DFT results

| compound | system | method | remark | result |
|---|---|---|---|---|
| amorphous gallium zinc oxide (5:1 Ga:Zn) with one O replaced by N | O site originally coordinated by two Ga at 1.84 and 1.86 Å and one Zn at 2.03 Å | HISS | a learned potential made the glass; not checked against measurements, and a related check on crystals missed; a single hole may be bound too weakly; one site in one model | effective correlation energy U 0.39 eV |
| N on O's site in amorphous In2O3 | at an O site originally bonded to In at 2.12 Å, In at 2.12 Å, In at 2.18 Å, In at 2.25 Å | HISS | a learned potential made the glass; not checked against measurements, and a related check on crystals missed; a single hole may be bound too weakly; one site in one model | effective correlation energy U -0.57 eV |
| near-interface Si dangling bond with three Si neighbours in HfO2/SiO2/Si(001) | top interface SiO2/Si(001), no. 1, 0.6 Å on the Si side | TASK | one site in one model; the same calculation in HSE06 failed its lab check | effective U for charge state 0 0.84 eV |
| single nitrogen vacancy near the interface of fully strained Al0.25Ga0.75N on (0001)-oriented GaN | 1.6 Å into GaN from interface 1, Ga-face GaN (0001) / Al0.25Ga0.75N, 4-fold Ga coordination | TASK | one site in one model; the same calculation in HSE06 missed its lab check | effective U for charge state +2 -0.17 eV; effective U for charge state +1 2.79 eV; effective U for charge state 0 0.04 eV |
| O2 molecule at an interstitial site in amorphous InGaZnO with an In:Ga:Zn ratio of 1:3:6 | adjacent to a void, where the 0 charge state is a spin-triplet O2 molecule with one O coordinated to Zn at 2.32 Å and the other to no cation | hybrid DFT (HSE06) | a learned potential made the glass; not checked against measurements, and a related check on crystals missed; one site in one model; includes a lasting rearrangement of the glass | effective correlation energy U 0.46 eV |
| N_O defect in a-In-Ga-Zn-O with a cation ratio of In:Ga:Zn = 2:1:3 | at an O site with original Zn–O bonds of 1.94 and 1.97 Å and In–O bonds of 2.12 and 2.27 Å | DFT (r2SCAN) | a learned potential made the glass; not checked against measurements, and a related check on crystals missed; a single hole may be bound too weakly; one site in one model | effective correlation energy U 0.39 eV |
| peroxide defect formed by hole self-trapping (charge state +2) in a-InGaZnO4 (cooling rate 3 K/ps) | location: within a few Å of O (VBM site), original bonds: Zn 1.89 Å, Zn 1.94 Å, Zn 1.99 Å, Zn 2.10 Å | DD-PBE0 | a learned potential made the glass; not checked against measurements, and a related check on crystals missed; a single hole may be bound too weakly; one site in one model; a lower form of another sort isn't counted | effective correlation energy U -1.57 eV |
| oxygen interstitial defect in amorphous In-Ga-Zn oxide of metal composition In:Ga:Zn = 3:1:2 | site of a peroxide dumbbell at defect charge 0, one O lying 2.16 Å from Zn and 2.21 and 2.40 Å from two In, its partner 2.12 and 2.25 Å from two In | HSE06 (relaxed in HSE06) | a learned potential made the glass; not checked against measurements, and a related check on crystals missed; one site in one model; includes a lasting rearrangement of the glass | effective correlation energy U -0.70 eV |
| interstitial O in amorphous Ga-Zn-O with an Ga/Zn atomic ratio of 2/1 | site with a peroxide configuration at q = 0, one O bonded to two Ga (1.85, 1.97 Å), the other to Zn (2.03 Å) and Ga (2.13 Å) | DFT (r2SCAN) | a learned potential made the glass; not checked against measurements, and a related check on crystals missed; a single hole may be bound too weakly; one site in one model | effective correlation energy U -0.75 eV |
| O2 molecule at an interstitial site in amorphous InGaZnO with an In:Ga:Zn ratio of 1:1:4 | adjacent to a void, where the 0 charge state is a spin-triplet O2 molecule with one O coordinated to Zn at 2.44 Å and the other to no cation | hybrid DFT (HSE06) | a learned potential made the glass; not checked against measurements, and a related check on crystals missed; one site in one model | effective correlation energy U 0.73 eV |
| interstitial H near the interface of SiO2 on the polar faces of GaN | 4.8 Å into the GaN from interface 2, the N face, (000-1), of GaN against SiO2, bonded to 1 N at charge +1, bonded to 3 Ga at charge -1 | HISS | one site in one model; the same calculation in HSE06 missed its lab check | effective U for charge state 0 -2.05 eV |
| self-trapped-hole peroxide state (q = +2) in a-In-Ga-Zn-O with In:Ga:Zn = 1:1:2 | location: within a few Å of O (VBM site), original bonds: Zn 1.93 Å, Zn 1.97 Å, Zn 1.98 Å, Zn 2.04 Å | hybrid DFT (HSE06) | a learned potential made the glass; not checked against measurements, and a related check on crystals missed; a single hole may be bound too weakly; one site in one model | effective correlation energy U -1.08 eV |
| H interstitial close to the Si(111)/SiO2 interface | depth of 2.0 Å in amorphous SiO2 from interface 2, 1 O neighbor(s) in charge state +1, 1 H neighbor(s) in charge state -1 | DFT (r2SCAN) | one site in one model; the defect moves or rebonds away from this site; the same calculation in HSE06 missed its lab check | effective U for charge state 0 0.33 eV |
| vacant O site near the boundary between non-crystalline Al2O3 and non-crystalline InGaZnO4 | distance to interface 1 = 2.4 Å, in a-InGaZnO4, nearest neighbors 2 × Ga, 1 × Zn | DFT (r2SCAN) | one site in one model; a nearby site is lower; a lower state of another sort isn't counted; not converged with the cell's size; a lower structure may be missing; the same calculation in HSE06 missed its lab check | effective U for charge state +1 -0.57 eV |
| interstitial hydrogen close to the interface of m-HfO2(001) with amorphous SiO2 | depth of 3.2 Å in amorphous SiO2 from interface 2, 1 O neighbor(s) in charge state +1, 1 Si neighbor(s) in charge state -1 | TASK | one site in one model; its depth differs with its charge; the same calculation in HSE06 missed its lab check | effective U for charge state 0 -2.55 eV |
| O2 molecule at an interstitial site in amorphous InGaZnO with an In:Ga:Zn ratio of 2:3:1 | void-adjacent site where it sits as triplet O2 in charge state 0, one O not bonded to any metal, the other bonded to Zn at 2.21 Å | DD-PBE0 | a learned potential made the glass; not checked against measurements, and a related check on crystals missed; one site in one model | effective correlation energy U 0.74 eV |
| interstitial O in amorphous Ga-Zn-O with an Ga/Zn atomic ratio of 1/2 | site with a peroxide configuration at q = 0, one O bonded to two Zn (1.92, 2.08 Å), the other to Ga (1.88 Å) and Zn (2.03 Å) | DD-PBE0 | a learned potential made the glass; not checked against measurements, and a related check on crystals missed; a single hole may be bound too weakly; one site in one model; includes a lasting rearrangement of the glass | effective correlation energy U -0.37 eV |
| an O vacancy near the interface of amorphous Al2O3 on β-Ga2O3(-201) | 1.0 Å into the amorphous Al2O3 from interface 2, at a site bonded to 3 Al | hybrid DFT (HSE06) | one site in one model; a lower structure may be missing; this method missed its lab check | effective U for charge state +1 -1.03 eV |
| self-trapped-hole peroxide state (q = +2) in a-In-Ga-Zn-O with In:Ga:Zn = 2:1:2 | on atoms up to a few Å from a valence-band-edge O atom initially bound to In at 2.02 and 2.08 Å and to Zn at 2.14 Å | HSE06 (relaxed in HSE06) | a learned potential made the glass; not checked against measurements, and a related check on crystals missed; one site in one model; includes a lasting rearrangement of the glass | effective correlation energy U -0.61 eV |
| interstitial O in amorphous Ga2O3 | at a site where it rests at charge 0 as a peroxide ion, with O bonded to Ga at 1.89 Å, Ga at 2.02 Å, and O bonded to Ga at 1.88 Å, Ga at 2.05 Å | DFT (r2SCAN) | a learned potential made the glass; not checked against measurements, and a related check on crystals missed; a single hole may be bound too weakly; one site in one model | effective correlation energy U -0.67 eV |
| (O2)_i in a-GaZnO (Ga:Zn = 1:5) | void-adjacent site where it sits as triplet O2 in charge state 0, one O not bonded to any metal, the other bonded to Zn at 2.47 Å | HISS | a learned potential made the glass; not checked against measurements, and a related check on crystals missed; one site in one model; includes a lasting rearrangement of the glass | effective correlation energy U -0.17 eV |
| near-interface C dangling bond backed by three Si, SiO2 on the polar faces of 4H-SiC, model 3 | distance from interface 2 1.0 Å, within 4H-SiC, (000-1) C-face in contact with SiO2 | TASK | one site in one model; the same calculation in HSE06 failed its lab check | effective U for charge state 0 1.80 eV |
| amorphous indium zinc oxide (5:1 In:Zn) with one O replaced by N | at an O site with original Zn–O bonds of 1.97 and 2.01 Å and In–O bonds of 2.16 and 2.18 Å | DFT (r2SCAN) | a learned potential made the glass; not checked against measurements, and a related check on crystals missed; a single hole may be bound too weakly; one site in one model; in a larger cell the conduction band may take its electrons | effective correlation energy U 0.25 eV |
| V_O defect in the interface region of HfO2 on Si(001) | within the amorphous HfO2 layer, 6.5 Å from its boundary with the upper (001) face of Si (interface 1), bonded neighbors of the site: 3 Hf | HISS | one site in one model; a lower structure may be missing; the same calculation in HSE06 missed its lab check | effective U for charge state +1 0.54 eV |